{"compound": "As substituting for Si at the Σ5 (001) twist grain boundary in diamond-cubic Si", "system": "charge +1e, solute coverage 1/1.48 nm⁻²", "method": "DFT (PBEsol)", "remark": "not checked against measurements; no finite-size charge correction", "segregation energy from a substitutional site in bulk Si (negative if bound) (most stable site) [eV]": -0.24}